- MoCl5(ads) → MoCl4(ads) + Cl(ads) on Mo(110) at an O precoverage of 10.7 nm⁻², simulation cell of 1.12 nm² in the surface plane: RPBE//rev-vdW-DF2 (remark: it may split as it lands; a ligand has nearly left the adsorbed molecule; the layer has a lower arrangement that the search missed; the layer rearranges into a higher form than its reference, and a lower one may exist; further bonds break past the saddle) reverse activation barrier from the separately adsorbed products 2.02 eV
- reaction Al(CH3)3* → Al(CH3)2* + CH3* on Al-terminated θ-CuAl2(001) precovered with 15.7 Al per nm², simulation cell of 1.46 nm² in the surface plane: r2SCAN+rVV10//rev-vdW-DF2 (remark: the same calculation in rev-vdW-DF2 missed its lab check on clean surfaces' barriers; the surface itself rearranges) reverse activation barrier from the separately adsorbed products 0.28 eV, apparent activation barrier, referenced to the gas-phase reactant -1.13 eV, ΔETS relative to the clean surface (gas-phase reference for both) -0.09 eV
- reaction Co(cyclo[CCHCHCHCH])* → Co* + cyclo[CCHCHCHCH]* on Co/Si-terminated CoSi(100) precovered with 15.4 Si per nm², simulation cell of 1.17 nm² in the surface plane: r2SCAN+rVV10//rev-vdW-DF2 (remark: the same calculation in rev-vdW-DF2 missed its lab check on clean surfaces' barriers; the surface itself rearranges; the layer rearranges into a higher form than its reference, and a lower one may exist; the barrier may be too high, as the path starts above the reactants' lowest state; the saddle has no imaginary mode on a rigid slab; the slab's lower magnetic state isn't used) reverse activation barrier from the separately adsorbed products 2.48 eV
- CH2(ads) → CH(ads) + H(ads) on Ir(111) at an I precoverage of 5.8 nm⁻², simulation cell of 1.03 nm² in the surface plane: rev-vdW-DF2 (remark: this method missed its lab check on clean surfaces' barriers; the saddle is mainly another motion than the bond's breaking) reverse activation barrier from the separately adsorbed products 0.78 eV
- breaking of the H–O bond of surface-bound OH, giving H* and O*, on Rh(111) predosed to 9.9 O per nm², simulation cell of 1.01 nm² in the surface plane: rev-vdW-DF2 (remark: this method missed its lab check on clean surfaces' barriers; the layer rearranges into a higher form than its reference, and a lower one may exist; the search may have missed a lower arrangement of the layer; the products may have a lower form, or attract) reverse activation barrier from the separately adsorbed products 0.61 eV
- reaction HCl* → Cl* + H* on Si-terminated C54-TiSi2(111) precovered with 7.3 Cl per nm², simulation cell of 1.36 nm² in the surface plane: optB88-vdW//rev-vdW-DF2 (remark: the same calculation in rev-vdW-DF2 missed its lab check on clean surfaces' barriers; the surface itself rearranges; an adsorbed state may be short-lived; the layer has a lower arrangement that the search missed; counts from the reactant's rearranged layer; the top may be too high, as its layer is in a higher form than the reactant's; may include a further rebuilding of the surface) reverse activation barrier from the separately adsorbed products 1.39 eV
- the reaction CoCp(CO)2* → Co(cyclo[CCHCHCHCH])(CO)2* + H* on Si-terminated CoSi2(111) precovered with 1.3 Co(Cp) per nm², 1.49 nm² cell: RPBE//rev-vdW-DF2 reverse activation barrier from the separately adsorbed products 0.90 eV, apparent activation barrier, referenced to the gas-phase reactant 1.48 eV
- reaction Ni(CH2CHCH2)(Cp)* → Ni(cyclo[CCHCHCHCH])(CH2CHCH2)* + H* on Al/Ni-terminated NiAl(110) precovered with 12.8 Al per nm², simulation cell of 0.94 nm² in the surface plane: rev-vdW-DF2 (remark: this method missed its lab check on clean surfaces' barriers; the surface itself rearranges; an adsorbed state may be short-lived) reverse activation barrier from the separately adsorbed products 2.30 eV
- RuCl2(CO)2* dissociation into RuCl2(CO)* and CO* on Cl-precovered Ru(0001) (5.9 Cl/nm²), simulation cell of 1.02 nm² in the surface plane: optB88-vdW//rev-vdW-DF2 (remark: the same calculation in rev-vdW-DF2 missed its lab check on clean surfaces' barriers; an adsorbed state may be short-lived; the barrier may be too high, as the path starts above the reactants' lowest state; the saddle has no imaginary mode on a rigid slab; the barrier may be too low, as DFT didn't follow the whole path; an earlier saddle may be higher) reverse activation barrier from the separately adsorbed products 1.57 eV
- the reaction NH2* → NH* + H* on Si-terminated tetragonal MoSi2(112) precovered with 16.9 Si per nm², 1.24 nm² cell: rev-vdW-DF2 (remark: this method missed its lab check on clean surfaces' barriers; the surface itself rearranges; the layer rearranges into a lower form than its reference; the layer has a lower arrangement that the search missed) reverse activation barrier from the separately adsorbed products 2.01 eV